extra O atom at an interstitial site near the amorphous HfO<sub>2</sub>/amorphous Al<sub>2</sub>O<sub>3</sub> interface, interface 1, depth 1.8 Å into a-HfO<sub>2</sub>, CN(Al) = 2 and CN(O) = 1 for charge +2, CN(Al) = 4 for charge -2 by r²SCAN (remark: one site in one model; a metastable level in HSE06; the glass itself may hold the carrier; the defect moves or rebonds away from this site; its depth differs with its charge; the same calculation in HSE06 missed its lab check) -> E<sub>t</sub> − E<sub>v</sub> (+2/+1), a-HfO<sub>2</sub> 0.02 eV
tantalum substituting for hafnium near the interface of amorphous HfO<sub>2</sub> on amorphous SiO<sub>2</sub>, a-HfO<sub>2</sub> side, 0.1 Å from interface 2, site with 7 O nearest neighbors by TASK (remark: one site in one model; includes a wider rearrangement of the stack; the same calculation in HSE06 missed its lab check) -> E<sub>t</sub> − E<sub>v</sub> (+1/-1), a-HfO<sub>2</sub> 3.84 eV